Within r2SCAN with HSE06's shift, a-Ge0.25Te0.36Se0.39 (remark: a learned potential made the glass) is found to have a n(1550 nm) of 3.127.

Within r2SCAN with HSE06's shift, a-Si0.21Te0.79 (remark: a learned potential made the glass) is found to have a n(1550 nm) of 3.584.

amorphous Ge50As13Sn6S31 was studied in r2SCAN with HSE06's shift (remark: a learned potential made the glass), where its n(1550 nm) equals 4.169.

a-Ge0.13Te0.37S0.5 was studied in r2SCAN with HSE06's shift (remark: a learned potential made the glass), where its n(1550 nm) equals 3.131.

amorphous As50Te30Se20 was studied in r2SCAN with HSE06's shift (remark: a learned potential made the glass), where its n(1550 nm) equals 3.747.

a-Si0.37As0.06Te0.57 was studied in r2SCAN with HSE06's shift (remark: a learned potential made the glass), where its n(1550 nm) equals 3.072.

Within r2SCAN with HSE06's shift, a-Ga0.12Sb0.07Te0.43S0.38 (remark: a learned potential made the glass) is found to have a n(1550 nm) of 3.913.